Computed values

HSE06 on r2SCAN geometries predicts that an O atom (bonded to 1 In and 3 Zn; 3.58 Å from the defect) at interstitial H (charge +1; as a hydroxyl; nearest metals Zn at 2.5 Å, Zn at 2.5 Å, Zn at 2.6 Å, Zn at 2.6 Å and Zn at 2.6 Å) in amorphous In-Zn oxide (In:Zn = 1:3) (remark: such values missed their lab check; a learned potential made the glass; includes a lasting rearrangement of the glass) has a C_Q (e²qQ/h) of ¹⁷O of 2.64 MHz.
HSE06 on r2SCAN geometries gives an O atom (bonded to 2 Ga and 2 Zn; 2.92 Å from the defect) at an O vacancy holding one H (charge -1; as H on metal; the missing O was bonded to 2 Ga and 1 Zn; nearest metals Ga at 1.7 Å, Ga at 1.9 Å, Zn at 2.4 Å, Ga at 2.6 Å and Ga at 3.7 Å) in amorphous In-Ga-Zn oxide (In:Ga:Zn = 2:1:1) (remark: such values missed their lab check; a learned potential made the glass; the structure isn't a minimum in HSE06; metals trap two of the electrons, and in HSE06 such forms are almost never as stable as charge +1) a C_Q (e²qQ/h) of ¹⁷O of -3.59 MHz.
LAK on r2SCAN geometries predicts that an O atom (bonded to 4 Zn at 1.89 to 2.03 Å) in amorphous In-Zn oxide (In:Zn = 1:2) (defect-free, quenched sample 2) (remark: such values missed their lab check; a learned potential made the glass) has a C_Q (e²qQ/h) of ¹⁷O of 1.08 MHz.
LAK on r2SCAN geometries predicts that an O atom (bonded to 1 In and 2 Ga; 2.91 Å from the defect) at an O vacancy (charge 0; the missing O was bonded to 1 In, 1 Ga and 2 Zn; nearest metals Ga at 1.7 Å, Zn at 1.8 Å, Zn at 1.9 Å, In at 2.6 Å and Ga at 3.3 Å) in amorphous mixed oxide of indium, gallium and zinc in the atomic proportions 3:1:2 (remark: such values missed their lab check; a learned potential made the glass) has a C_Q (e²qQ/h) of ¹⁷O of 4.59 MHz.
DFT (r2SCAN) gives an O atom (bonded to 2 In and 1 Zn; 3.01 Å from the defect) at an O vacancy holding one H (charge +1; as H on metal; the missing O was bonded to 2 In and 1 Ga; nearest metals Ga at 1.9 Å, In at 2.1 Å, In at 2.5 Å, Ga at 3.3 Å and In at 3.7 Å) in underdense amorphous InGaZnO4 of density 4.75 g/cm³ (remark: such values missed their lab check; a learned potential made the glass) a C_Q (e²qQ/h) of ¹⁷O of 5.15 MHz and a quadrupole asymmetry parameter η of 0.57.
HSE06 on r2SCAN geometries gives an O atom (bonded to 4 In at 2.14 to 2.30 Å) in am-In2O3 (undefected host, quenched structure no. 1) (remark: such values missed their lab check; a learned potential made the glass) a C_Q (e²qQ/h) of ¹⁷O of 1.09 MHz.
DFT (r2SCAN) predicts that an O atom (bonded to 4 In at 2.11 to 2.28 Å) in amorphous mixed oxide of indium, gallium and zinc in the atomic proportions 2:1:2 (undefected host, quenched structure no. 2) (remark: such values missed their lab check; a learned potential made the glass) has a C_Q (e²qQ/h) of ¹⁷O of -1.58 MHz and a quadrupole asymmetry parameter η of 0.44.
LAK on r2SCAN geometries predicts that an O atom (bonded to 2 Ga and 1 Zn; 3.95 Å from the defect) at interstitial H (charge -1; as a hydroxyl; nearest metals Ga at 2.4 Å, Zn at 2.5 Å, Zn at 2.5 Å, In at 2.6 Å and Ga at 2.8 Å) in amorphous mixed oxide of indium, gallium and zinc in the atomic proportions 1:2:1 (remark: such values missed their lab check; a learned potential made the glass; metals trap two of the electrons, and in HSE06 such forms are almost never as stable as charge +1) has a C_Q (e²qQ/h) of ¹⁷O of 5.08 MHz.
LAK on r2SCAN geometries gives an O atom (bonded to 2 In and 1 Ga at 1.94 to 2.11 Å) in amorphous mixed oxide of indium, gallium and zinc in the atomic proportions 2:2:1 (undefected host, quenched structure no. 8) (remark: such values missed their lab check; a learned potential made the glass) a C_Q (e²qQ/h) of ¹⁷O of 2.79 MHz.
HSE06 on r2SCAN geometries gives an O atom (bonded to 2 In and 1 Ga at 1.88 to 2.15 Å) (the higher in coupling of 2 such) in amorphous In-Ga-Zn oxide (In:Ga:Zn = 3:1:1) (defect-free, quenched sample 4) (remark: such values missed their lab check; a learned potential made the glass) a C_Q (e²qQ/h) of ¹⁷O of 3.49 MHz.
HSE06 on r2SCAN geometries gives an O atom (bonded to 2 Ga and 1 Zn; 3.30 Å from the defect) at interstitial H (charge -1; as a hydroxyl; nearest metals Ga at 2.4 Å, Ga at 2.4 Å, In at 2.6 Å, In at 2.6 Å and Ga at 3.0 Å) in amorphous mixed oxide of indium, gallium and zinc in the atomic proportions 1:3:2 (remark: such values missed their lab check; a learned potential made the glass; it may ionize in a larger cell; metals trap two of the electrons, and in HSE06 such forms are almost never as stable as charge +1) a C_Q (e²qQ/h) of ¹⁷O of 4.18 MHz.
DFT (r2SCAN) gives an O atom (bonded to 1 In and 2 Ga; 3.40 Å from the defect) at an O vacancy holding two H (charge 0; as two H on metals; the missing O was bonded to 2 In and 1 Ga; nearest metals Ga at 1.9 Å, In at 2.1 Å, In at 2.2 Å, Ga at 3.6 Å and In at 3.7 Å) in a-In-Ga-O (cation ratio In:Ga = 1:1) (remark: such values missed their lab check; a learned potential made the glass) a C_Q (e²qQ/h) of ¹⁷O of 5.46 MHz and a quadrupole asymmetry parameter η of 0.34.
DFT (r2SCAN) gives an O atom (bonded to 1 In, 2 Ga and 1 Zn at 1.82 to 2.29 Å) in amorphous mixed oxide of indium, gallium and zinc in the atomic proportions 2:3:1 (undefected host, quenched structure no. 2) (remark: such values missed their lab check; a learned potential made the glass) a C_Q (e²qQ/h) of ¹⁷O of -3.66 MHz and a quadrupole asymmetry parameter η of 0.76.
HSE06 on r2SCAN geometries gives an O atom (bonded to 1 Ga and 2 Zn; 2.74 Å from the defect) at interstitial H (charge -1; as H on metal; nearest metals Zn at 1.6 Å, Zn at 1.7 Å, Zn at 2.9 Å, In at 2.9 Å and Ga at 3.0 Å) in amorphous In-Ga-Zn oxide (In:Ga:Zn = 5:1:3) (remark: such values missed their lab check; a learned potential made the glass; usually not the lowest form at this charge; the sign means little, as η is near 1) a C_Q (e²qQ/h) of ¹⁷O of -4.84 MHz.
DFT (r2SCAN) gives an O atom (bonded to 2 In and 2 Zn at 1.97 to 2.35 Å) in a-In-Zn-O (cation ratio In:Zn = 1:5) (undefected host, quenched structure no. 2) (remark: such values missed their lab check; a learned potential made the glass) a C_Q (e²qQ/h) of ¹⁷O of -2.07 MHz and a quadrupole asymmetry parameter η of 0.69.
HSE06 on r2SCAN geometries gives an O atom (bonded to 3 Ga at 1.82 to 1.90 Å) in am-Ga2O3 (undefected host, quenched structure no. 2) (remark: such values missed their lab check; a learned potential made the glass) a C_Q (e²qQ/h) of ¹⁷O of 5.45 MHz.
LAK on r2SCAN geometries gives an O atom (bonded to 2 Ga and 1 Zn; 3.69 Å from the defect) at an O vacancy holding two H (charge +2; as one H on metal and a hydroxyl; the missing O was bonded to 4 Zn; nearest metals Zn at 2.1 Å, Zn at 2.2 Å, Zn at 2.3 Å, Zn at 2.8 Å and Zn at 3.7 Å) in a-Ga-Zn-O (cation ratio Ga:Zn = 1:5) (remark: such values missed their lab check; a learned potential made the glass) a C_Q (e²qQ/h) of ¹⁷O of 4.75 MHz.
LAK on r2SCAN geometries gives an O atom (bonded to 4 In; 3.86 Å from the defect) at interstitial H (charge -1; as a hydroxyl; nearest metals Zn at 2.5 Å, In at 2.5 Å, In at 2.5 Å, In at 2.7 Å and Zn at 2.9 Å) in amorphous mixed oxide of indium, gallium and zinc in the atomic proportions 4:2:3 (remark: such values missed their lab check; a learned potential made the glass; it may ionize in a larger cell; metals trap two of the electrons, and in HSE06 such forms are almost never as stable as charge +1) a C_Q (e²qQ/h) of ¹⁷O of -2.65 MHz.
LAK on r2SCAN geometries gives an O atom (bonded to 2 In and 2 Ga; 2.97 Å from the defect) at an O vacancy holding two H (charge +2; as one H on metal and a hydroxyl; the missing O was bonded to 4 Ga; nearest metals Ga at 1.8 Å, Ga at 2.0 Å, Ga at 2.2 Å, Ga at 2.2 Å and Ga at 3.3 Å) in a-In-Ga-O (cation ratio In:Ga = 1:2) (remark: such values missed their lab check; a learned potential made the glass) a C_Q (e²qQ/h) of ¹⁷O of -1.72 MHz.
HSE06 on r2SCAN geometries predicts that an O atom (bonded to 1 Ga and 3 Zn; 3.98 Å from the defect) at interstitial H (charge -1; as a hydroxyl; nearest metals Zn at 2.4 Å, Ga at 2.4 Å, Zn at 2.4 Å, Zn at 2.7 Å and Zn at 2.7 Å) in a-Ga-Zn-O (cation ratio Ga:Zn = 1:2) (remark: such values missed their lab check; a learned potential made the glass; metals trap two of the electrons, and in HSE06 such forms are almost never as stable as charge +1) has a C_Q (e²qQ/h) of ¹⁷O of -2.77 MHz.
DFT (r2SCAN) predicts that an O atom (bonded to 1 Ga and 2 Zn; 2.83 Å from the defect) at an O vacancy holding two H (charge 0; as two H on metals; the missing O was bonded to 1 In and 3 Zn; nearest metals Zn at 1.9 Å, Zn at 2.1 Å, Zn at 2.3 Å, In at 2.6 Å and Zn at 3.1 Å) in amorphous mixed oxide of indium, gallium and zinc in the atomic proportions 1:1:4 (remark: such values missed their lab check; a learned potential made the glass) has a C_Q (e²qQ/h) of ¹⁷O of 4.00 MHz and a quadrupole asymmetry parameter η of 0.78.
LAK on r2SCAN geometries predicts that an O atom (bonded to 1 In and 3 Zn; 3.91 Å from the defect) at an O vacancy holding two H (charge +2; as one H on metal and a hydroxyl; the missing O was bonded to 2 In and 2 Zn; nearest metals In at 2.0 Å, Zn at 2.5 Å, In at 2.8 Å, Zn at 3.1 Å and Zn at 3.5 Å) in amorphous In-Ga-Zn oxide (In:Ga:Zn = 1:1:2) (remark: such values missed their lab check; a learned potential made the glass) has a C_Q (e²qQ/h) of ¹⁷O of -2.44 MHz.
DFT (r2SCAN) predicts that an O atom (bonded to 2 Ga and 1 Zn; 2.62 Å from the defect) at an O vacancy (charge 0; the missing O was bonded to 3 Ga; nearest metals Ga at 1.6 Å, Ga at 1.7 Å, Ga at 2.4 Å, Ga at 2.8 Å and Zn at 3.1 Å) in a-Ga-Zn-O (cation ratio Ga:Zn = 2:1) (remark: such values missed their lab check; a learned potential made the glass; includes a lasting rearrangement of the glass) has a C_Q (e²qQ/h) of ¹⁷O of 5.23 MHz and a quadrupole asymmetry parameter η of 0.32.
LAK on r2SCAN geometries predicts that an O atom (bonded to 2 In and 1 Ga at 1.86 to 2.20 Å) in amorphous mixed oxide of indium, gallium and zinc in the atomic proportions 4:1:1 (undefected host, quenched structure no. 4) (remark: such values missed their lab check; a learned potential made the glass; the sign means little, as η is near 1) has a C_Q (e²qQ/h) of ¹⁷O of -5.08 MHz.
DFT (r2SCAN) predicts that an O atom (bonded to 4 In; 2.70 Å from the defect) at interstitial H (charge -1; as a hydroxyl; nearest metals In at 2.4 Å, In at 2.5 Å, In at 2.5 Å, In at 2.6 Å and In at 3.1 Å) in amorphous mixed oxide of indium, gallium and zinc in the atomic proportions 10:1:1 (remark: such values missed their lab check; a learned potential made the glass; it may ionize in a larger cell; metals trap two of the electrons, and in HSE06 such forms are almost never as stable as charge +1; includes a lasting rearrangement of the glass) has a C_Q (e²qQ/h) of ¹⁷O of 1.98 MHz and a quadrupole asymmetry parameter η of 0.60.
LAK on r2SCAN geometries predicts that an O atom (bonded to 3 In and 1 Ga; 2.99 Å from the defect) at an O vacancy (charge +2; the missing O was bonded to 2 In and 2 Ga; nearest metals Ga at 2.2 Å, In at 2.6 Å, In at 2.7 Å, Ga at 2.7 Å and Ga at 3.4 Å) in a-In-Ga-O (cation ratio In:Ga = 2:1) (remark: such values missed their lab check; a learned potential made the glass) has a C_Q (e²qQ/h) of ¹⁷O of 1.48 MHz.